DFT results

Calculations on a surface Ga atom (bonded to 3 As; 0.8 Å below the surface's top heavy atom; one of 3 alike) of pristine In0.5Ga0.5As (110) facet with r2SCAN on r2SCAN+rVV10 geometries (remark: the alloy is an ordered stand-in) yield a Bader charge of Ga (ground state) of 0.64 e and a Bader charge of Ga (with the core hole, counting its charge) of 0.53 e.

With transition-state theory on RPBE with PBEsol's prefactor, we obtain for an isolated Ir adatom at an Mn-alloyed A-type step edge on Ir(111) (Mn in alternate edge sites) (remark: the same calculation in r2SCAN+rVV10 missed its lab check on barriers; the adatom is metastable, as it's lower once it enters or rearranges the surface; the added element's arrangement is assumed) a rate per path of hopping along the step's foot (25 °C) of 7.1e-10 s⁻¹, a rate per path of hopping along the step's foot (100 °C) of 1.7e-05 s⁻¹, a rate per path of hopping along the step's foot (250 °C) of 1.7 s⁻¹ and a rate per path of hopping along the step's foot (400 °C) of 1000 s⁻¹.

Calculations on Mo(N(CH3)2)4* → Mo(CH3NCH2)(N(CH3)2)3* + H* on O-precovered Mo(110) (4.6 O/nm²) (1.75 nm² surface supercell) with optB88-vdW//rev-vdW-DF2 (remark: the same calculation in rev-vdW-DF2 missed its lab check on clean surfaces' barriers) yield an activation barrier from the adsorbed reactant of 0.53 eV, an energy of the transition state relative to the gas-phase reactant of -3.06 eV and an energy of the transition state less that on the clean surface, both relative to the gas of 0.47 eV.

With r2SCAN+rVV10, we obtain for the reaction [C5H14NSi]* + SiH2(NEt2)2 → NEt2* + [C5H14NSi]SiH2(NEt2)* (SiH2(NEt2)2 = bis(diethylamino)silane) at a full inhibitor layer of (dimethylamino)trimethylsilane (bound by SiMe3(NMe2) → SiC5H14N* + ½ H2; 1.9 per nm²) on bare ruthenium(0001) (1.57 nm² surface unit cell) (remark: not checked against measurements; from a constrained structure, not a true saddle) a transition-state energy (relative to the separated reactants) of 2.85 eV and an activation barrier (from the adsorbed state) of 3.39 eV.

Calculations on the gas-phase dissociative ionization e⁻ + Hdmae → NMe2 + CH2CH2OH⁺ (rearranged) + 2 e⁻ (parent molecule: 2-dimethylaminoethanol) with PBE0-D3(BJ)//ωB97X-D3(BJ) yield a thermochemical threshold energy at 0 K of 9.65 eV.

With harmonic transition-state theory on r2SCAN+rVV10//rev-vdW-DF2, we obtain for the Ti(NH2)Cl2* + H* → Ti(NH2)Cl* + HCl* step on the (100) surface of TiN with mixed N/Ti termination (remark: the same calculation in rev-vdW-DF2 missed its lab check on barriers; only an estimate, as no saddle converged; a reactant or product has no intact minimum) a log10 of the forward rate constant in s⁻¹ (200 °C, per site at unit coverages) of -10.9, a log10 of the forward rate constant in s⁻¹ (300 °C, per site at unit coverages) of -6.6 and a log10 of the forward rate constant in s⁻¹ (400 °C, per site at unit coverages) of -3.5.

Calculations on TaCl4 adsorbed on Si-terminated TaSi2(10-12) with rev-vdW-DF2 (remark: some starts fell apart, so it may be short-lived) yield a zero-point energy change on adsorption of 0.02 eV, a net Bader charge on the adsorbate of -1.22 e, a work function change on adsorption (one adsorbate per 1.53 nm²) of 0.17 eV and a highest harmonic wavenumber of the adsorbate of 253 cm-1.

With harmonic transition-state theory on r2SCAN+rVV10//rev-vdW-DF2, we obtain for SiH3SiHSiH3* → SiH3SiH* + SiH3* on hex. MoSi2(10-11) (Si-term.) (remark: the same calculation in rev-vdW-DF2 missed its lab check on barriers; the surface itself rearranges; a lower path, on which other bonds change too, may exist; the barrier may be far too high, as the path may not begin at the reactant's lowest pose) a log10 of the backward rate constant in s⁻¹ (300 °C, per site at unit coverages) of -1.7.

With r2SCAN ΔSCF, we obtain for the vacancy-H pair (V_Sc–H_i) in cubic scandium sesquioxide (charge -2, on the Sc site with 6 O at 2.08 to 2.16 Å, atom: O with 3 Sc at 1.97 to 2.06 Å, 2.4 Å from the defect) (remark: such values missed their lab check) a core-level O 1s binding-energy shift (relative to the perfect crystal) of -1.18 eV, an initial-state part of the O 1s shift (relative to the perfect crystal) of -1.15 eV and a final-state (screening) part of the O 1s shift (relative to the perfect crystal) of -0.03 eV.

Calculations on the reaction Ru(C6H6)(chd·H)* + H2 → RuH(C6H6)(chd·H)* + H* (with that H on an atom that held the fragment, and then RuC12H16 leaves to the gas) on amorphous SiO2 with 4.1 OH per nm², carrying the product of O-H* + Ru(C6H6)(chd) → O-Ru(C6H6)(chd·H)* (1.45 nm² surface unit cell) with ωB97M-V//r2SCAN+rVV10 (remark: not checked against measurements; a lower path may exist; one patch of a glass that a learned potential made; the precursor's own reaction is doubtful; the reference surface relaxed to a lower form; the slab has a lower form) yield an activation barrier (from the adsorbed state) of 0.82 eV and a transition-state energy (relative to the separated reactants) of 0.71 eV.

With PBE0-D3(BJ)//ωB97X-D3(BJ), we obtain for the gas-phase abstraction Ru(cymene)(tmm) + OH → Ru(cyclo[C(CH(CH2)(CH3))CHCHC(CH3)CHCH])(tmm) + H2O (cymene: p-cymene, tmm: trimethylenemethane) (remark: the same calculation in ωB97M-V missed its lab check on transition metals' reaction enthalpies) a reaction enthalpy at 298 K of -69.6 kJ/mol.

Calculations on BuPO3H2 adsorbed on amorphous HfO2 with 6.7 OH per nm² (coverage 0.42 per nm², intact) with r2SCAN+rVV10 (remark: one small patch, and a learned potential made the glass; at best metastable, as a reacted form is lower in r2SCAN+rVV10) yield a net Bader charge on the adsorbate of -0.05 e and a vacuum level shift on adsorption of -0.23 eV.

Calculations on a substitutional P atom in the top layer of Cu(111) with rev-vdW-DF2 (remark: this method missed its lab check on pure metals) yield a substitution energy (P taken from gaseous PH3 minus 3/2 H2, Cu returned to solid Cu) of -0.97 eV and a segregation energy (from the like site 4.1 Å deep, negative if this site is favored) of -0.80 eV.

With CCSD(T)//ωB97X-D3(BJ), we obtain for the reaction Ni(CO)(PH3)(g) → Ni(CO)(g) + PH3(g) (remark: not checked against measurements; some of this molecule's thresholds have a large triples correction) a bond dissociation energy at 0 K of 1.55 eV.

Calculations on SiN(C(CH3)(NCH(CH3)2))(CH(CH3)2) adsorbed on Ni-terminated δ-Ni2Si(100) (axes b < a < c) with rev-vdW-DF2 (remark: the surface itself rearranges) yield a shortest bond from adsorbate N to surface Ni of 1.95 Å, a shortest bond from adsorbate Si to surface Ni of 2.29 Å, a shortest bond from adsorbate Si to surface Si of 2.41 Å, a longest C-C bond length within the adsorbate of 1.53 Å, a longest C-N bond length within the adsorbate of 1.49 Å and a N-Si bond length within the adsorbate of 1.79 Å.

With r2SCAN+rVV10, we obtain for Hf0.5Zr0.5O2 (Pca2₁) doped with Ge at 6.25% of the cation sublattice ((001) epitaxial film, -2% biaxial strain, alloy modeled by one Hf15Zr15Ge2O64 SQS) a volume per cation site of 32.52 Å³, a mean polar displacement of the anions from their fluorite sites of 0.265 Å and a mean in-plane stress (positive if tensile) of -9.1 GPa.